| Compound | Symmetry | Theory | Mean atomic volume [Å3/atom] |
|---|---|---|---|
| SeS₅ | C2, #5 | DFT-LDA | 21.4 |